First-principles data

transition-state theory on rev-vdW-DF2//r2SCAN+rVV10 (no better than guessing on published processes) run on bare Ru(0001) versus methylated amorphous SiO2 (a model of SiOCH), with 2.8 Si-CH3 and 1.4 OH per nm², initial uptake of (2,4-dimethylpentadienyl)(ethylcyclopentadienyl)ruthenium after the inhibitor 3-hexyne (100 Pa; a full layer wherever it stays), precursor partial pressure 10 Pa (remark: this method missed its lab check on sticking probabilities; first steps on ideal surfaces, not a film's selectivity; one patch of a glass that a learned potential made; the slab may have a lower form; this approach missed its lab check on selectivity; uptake on Ru(0001) is rough; uptake on SiOCH may be too low) finished: log10 of the uptake selectivity for Ru(0001) over SiOCH (ratio of rates) at 250 °C = -10.1, log10 of the uptake selectivity for Ru(0001) over SiOCH (ratio of rates) at 350 °C = -8.7